Computed values

crystal, space group, case, functional, remark, result
monoclinic Ag2IF·H2O, P2_1, holes, HSE06 with spin–orbit coupling, -, Seebeck coefficient at 900 K and a carrier concentration of 1e+18 cm⁻³ 663 μV K⁻¹; Seebeck coefficient at 900 K and a carrier concentration of 1e+19 cm⁻³ 465 μV K⁻¹; Seebeck coefficient at 900 K and a carrier concentration of 1e+20 cm⁻³ 270 μV K⁻¹; Seebeck coefficient at 900 K and a carrier concentration of 1e+21 cm⁻³ 96 μV K⁻¹
anticotunnite magnesium silicide, -, holes, r²SCAN with spin–orbit coupling, "The undoped crystal's own electrons and holes change the coefficient by 10 μV/K or more up to 10²¹ per cm³ at 300 K, up to 10²¹ at 600 K and up to 10²¹ at 900 K, and the second set's often at heavier doping and lower temperature too. Those values hang on the overlap, and on giving electrons and holes the same relaxation time. r2SCAN can close a real gap", Seebeck coefficient at 900 K and a carrier concentration of 1e+18 cm⁻³ 10 μV K⁻¹; Seebeck coefficient at 900 K and a carrier concentration of 1e+19 cm⁻³ 10 μV K⁻¹; Seebeck coefficient at 900 K and a carrier concentration of 1e+20 cm⁻³ 14 μV K⁻¹; Seebeck coefficient at 900 K and a carrier concentration of 1e+21 cm⁻³ 35 μV K⁻¹
orthorhombic PbPdO2 (lead palladium oxide), Imma, n-type conduction, r²SCAN with spin–orbit coupling, "The undoped crystal's own electrons and holes change the coefficient by 10 μV/K or more up to 10²⁰ per cm³ at 300 K, up to 10²⁰ at 600 K and up to 10²⁰ at 900 K, and the second set's often at heavier doping and lower temperature too. Those values, of which some even have their sign reversed, hang on the overlap, and on giving electrons and holes the same relaxation time. r2SCAN can close a real gap. HSE06 gives these bands a gap of 0.94 eV", Seebeck coefficient at 900 K and a carrier concentration of 1e+18 cm⁻³ 9 μV K⁻¹; Seebeck coefficient at 900 K and a carrier concentration of 1e+19 cm⁻³ -1 μV K⁻¹; Seebeck coefficient at 900 K and a carrier concentration of 1e+20 cm⁻³ -92 μV K⁻¹; Seebeck coefficient at 900 K and a carrier concentration of 1e+21 cm⁻³ -140 μV K⁻¹
orthorhombic CaAgSb, Pnma, holes, r²SCAN with spin–orbit coupling, "The undoped crystal's own electrons and holes change the coefficient by 10 μV/K or more up to 10¹⁸ per cm³ at 300 K, up to 10¹⁹ at 600 K and up to 10¹⁹ at 900 K, and the second set's often at heavier doping and lower temperature too. Those values hang on the gap, and on giving electrons and holes the same relaxation time. r2SCAN usually makes a gap too narrow. HSE06 gives these bands a gap of 0.33 eV", Seebeck coefficient at 900 K and a carrier concentration of 1e+18 cm⁻³ 13 μV K⁻¹; Seebeck coefficient at 900 K and a carrier concentration of 1e+19 cm⁻³ 50 μV K⁻¹; Seebeck coefficient at 900 K and a carrier concentration of 1e+20 cm⁻³ 107 μV K⁻¹
trigonal YbCd2Sb2, P-3m1, holes, r²SCAN with spin–orbit coupling, "The undoped crystal's own electrons and holes change the coefficient by 10 μV/K or more up to 10²¹ per cm³ at 300 K, up to 10²¹ at 600 K and up to 10²¹ at 900 K, and the second set's often at heavier doping and lower temperature too. Those values, of which some even have their sign reversed, hang on the overlap, and on giving electrons and holes the same relaxation time. r2SCAN can close a real gap", Seebeck coefficient at 900 K and a carrier concentration of 1e+18 cm⁻³ -76 μV K⁻¹; Seebeck coefficient at 900 K and a carrier concentration of 1e+19 cm⁻³ -77 μV K⁻¹; Seebeck coefficient at 900 K and a carrier concentration of 1e+20 cm⁻³ -77 μV K⁻¹; Seebeck coefficient at 900 K and a carrier concentration of 1e+21 cm⁻³ -85 μV K⁻¹
orthorhombic Sc4O4Se3, Amm2, holes, r²SCAN with spin–orbit coupling, "The undoped crystal's own electrons and holes change the coefficient by 10 μV/K or more up to 10¹⁸ per cm³ at 900 K, and the second set's often at heavier doping and lower temperature too. Those values hang on the gap, and on giving electrons and holes the same relaxation time. r2SCAN usually makes a gap too narrow. HSE06 gives these bands a gap of 1.39 eV", Seebeck coefficient at 900 K and a carrier concentration of 1e+18 cm⁻³ 391 μV K⁻¹; Seebeck coefficient at 900 K and a carrier concentration of 1e+19 cm⁻³ 484 μV K⁻¹; Seebeck coefficient at 900 K and a carrier concentration of 1e+20 cm⁻³ 292 μV K⁻¹; Seebeck coefficient at 900 K and a carrier concentration of 1e+21 cm⁻³ 110 μV K⁻¹
Li2IrGa, F-43m, electrons, r²SCAN with spin–orbit coupling, "The undoped crystal's own electrons and holes change the coefficient by 10 μV/K or more up to 10²¹ per cm³ at 300 K, up to 10²¹ at 600 K and up to 10²¹ at 900 K, and the second set's often at heavier doping and lower temperature too. Those values hang on the overlap, and on giving electrons and holes the same relaxation time. HSE06 gives these bands no gap", Seebeck coefficient at 900 K and a carrier concentration of 1e+18 cm⁻³ -13 μV K⁻¹; Seebeck coefficient at 900 K and a carrier concentration of 1e+19 cm⁻³ -13 μV K⁻¹; Seebeck coefficient at 900 K and a carrier concentration of 1e+20 cm⁻³ -13 μV K⁻¹; Seebeck coefficient at 900 K and a carrier concentration of 1e+21 cm⁻³ -12 μV K⁻¹
orthorhombic BaTa2O6 (barium metatantalate), Pmma, holes, HSE06 with spin–orbit coupling, -, Seebeck coefficient at 900 K and a carrier concentration of 1e+18 cm⁻³ 828 μV K⁻¹; Seebeck coefficient at 900 K and a carrier concentration of 1e+19 cm⁻³ 629 μV K⁻¹; Seebeck coefficient at 900 K and a carrier concentration of 1e+20 cm⁻³ 431 μV K⁻¹; Seebeck coefficient at 900 K and a carrier concentration of 1e+21 cm⁻³ 231 μV K⁻¹
AgHgSbSe2, P21/m, electrons, r²SCAN with spin–orbit coupling, "The undoped crystal's own electrons and holes change the coefficient by 10 μV/K or more up to 10¹⁸ per cm³ at 300 K, up to 10¹⁹ at 600 K and up to 10²⁰ at 900 K, and the second set's often at heavier doping and lower temperature too. Those values hang on the gap, and on giving electrons and holes the same relaxation time. r2SCAN usually makes a gap too narrow. HSE06 gives these bands a gap of 0.33 eV", Seebeck coefficient at 900 K and a carrier concentration of 1e+18 cm⁻³ -77 μV K⁻¹; Seebeck coefficient at 900 K and a carrier concentration of 1e+19 cm⁻³ -111 μV K⁻¹; Seebeck coefficient at 900 K and a carrier concentration of 1e+20 cm⁻³ -254 μV K⁻¹; Seebeck coefficient at 900 K and a carrier concentration of 1e+21 cm⁻³ -125 μV K⁻¹
magnesium scandium sulfide thiospinel, -, n-type conduction, r²SCAN with spin–orbit coupling, -, Seebeck coefficient at 900 K and a carrier concentration of 1e+18 cm⁻³ -681 μV K⁻¹; Seebeck coefficient at 900 K and a carrier concentration of 1e+19 cm⁻³ -484 μV K⁻¹; Seebeck coefficient at 900 K and a carrier concentration of 1e+20 cm⁻³ -294 μV K⁻¹; Seebeck coefficient at 900 K and a carrier concentration of 1e+21 cm⁻³ -132 μV K⁻¹
ScCuSi, P-62m, electrons, r²SCAN with spin–orbit coupling, "The undoped crystal's own electrons and holes change the coefficient by 10 μV/K or more up to 10²¹ per cm³ at 300 K, up to 10²¹ at 600 K and up to 10²¹ at 900 K, and the second set's often at heavier doping and lower temperature too. Those values hang on the overlap, and on giving electrons and holes the same relaxation time. r2SCAN can close a real gap. HSE06 gives these bands no gap", Seebeck coefficient at 900 K and a carrier concentration of 1e+18 cm⁻³ -4 μV K⁻¹; Seebeck coefficient at 900 K and a carrier concentration of 1e+19 cm⁻³ -4 μV K⁻¹; Seebeck coefficient at 900 K and a carrier concentration of 1e+20 cm⁻³ -5 μV K⁻¹; Seebeck coefficient at 900 K and a carrier concentration of 1e+21 cm⁻³ -8 μV K⁻¹
MgAl2Te2Se2, C2, holes, r²SCAN with spin–orbit coupling, -, Seebeck coefficient at 900 K and a carrier concentration of 1e+18 cm⁻³ 736 μV K⁻¹; Seebeck coefficient at 900 K and a carrier concentration of 1e+19 cm⁻³ 538 μV K⁻¹; Seebeck coefficient at 900 K and a carrier concentration of 1e+20 cm⁻³ 341 μV K⁻¹; Seebeck coefficient at 900 K and a carrier concentration of 1e+21 cm⁻³ 146 μV K⁻¹
monoclinic Sr2AgSbO6, P2_1/c, holes, r²SCAN with spin–orbit coupling, "The undoped crystal's own electrons and holes change the coefficient by 10 μV/K or more up to 10¹⁸ per cm³ at 900 K, and the second set's often at heavier doping and lower temperature too. Those values hang on the gap, and on giving electrons and holes the same relaxation time. r2SCAN usually makes a gap too narrow. HSE06 gives these bands a gap of 2.50 eV", Seebeck coefficient at 900 K and a carrier concentration of 1e+18 cm⁻³ 724 μV K⁻¹; Seebeck coefficient at 900 K and a carrier concentration of 1e+19 cm⁻³ 641 μV K⁻¹; Seebeck coefficient at 900 K and a carrier concentration of 1e+20 cm⁻³ 444 μV K⁻¹; Seebeck coefficient at 900 K and a carrier concentration of 1e+21 cm⁻³ 248 μV K⁻¹
tetragonal MgHgSi2As4, I-4, n-type conduction, r²SCAN with spin–orbit coupling, -, Seebeck coefficient at 900 K and a carrier concentration of 1e+18 cm⁻³ -475 μV K⁻¹; Seebeck coefficient at 900 K and a carrier concentration of 1e+19 cm⁻³ -292 μV K⁻¹; Seebeck coefficient at 900 K and a carrier concentration of 1e+20 cm⁻³ -150 μV K⁻¹
rhombohedral MgGa2TiO6, R3, n-type conduction, HSE06 with spin–orbit coupling, -, Seebeck coefficient at 900 K and a carrier concentration of 1e+18 cm⁻³ -876 μV K⁻¹; Seebeck coefficient at 900 K and a carrier concentration of 1e+19 cm⁻³ -678 μV K⁻¹; Seebeck coefficient at 900 K and a carrier concentration of 1e+20 cm⁻³ -480 μV K⁻¹; Seebeck coefficient at 900 K and a carrier concentration of 1e+21 cm⁻³ -281 μV K⁻¹
hexagonal BaTl2, P6_3/mmc, n-type conduction, HSE06 with spin–orbit coupling, -, Seebeck coefficient at 900 K and a carrier concentration of 1e+18 cm⁻³ -37 μV K⁻¹; Seebeck coefficient at 900 K and a carrier concentration of 1e+19 cm⁻³ -39 μV K⁻¹; Seebeck coefficient at 900 K and a carrier concentration of 1e+20 cm⁻³ -50 μV K⁻¹; Seebeck coefficient at 900 K and a carrier concentration of 1e+21 cm⁻³ -83 μV K⁻¹